Simulation summary

the reaction Ta(CH3)3Cl* → Ta(CH3)3* + Cl* on N-terminated ε-TaN(10-11) was studied in rev-vdW-DF2, where its Ta-Cl bond length in the transition state (breaking bond) equals 3.25 Å, its modulus of the imaginary harmonic frequency of the transition structure on a rigid slab equals 60 cm^-1, its net charge on the adsorbate at the saddle point (Bader partitioning) equals -0.24 e and its zero-point vibrational energy correction to the forward reaction barrier equals 0.00 eV.